Calculated properties

Hf2ZrSe6 (space group P-3m1), neutral Hf on the Zr site (Hf_Zr), 36-atom cell, chemical potentials of the pure elements
functional: MACE-MPA-0+D3(BJ) (machine-learned potential)
E_f: -0.08 eV